Ru2Co in P-62m by PBEsol → phonon-limited basal-plane resistivity at 300 K 31.37 uOhm cm, phonon-limited resistivity along the c axis at 300 K 17.80 uOhm cm, λ_e-ph 0.568, electron MFP at 300 K 3.787 nm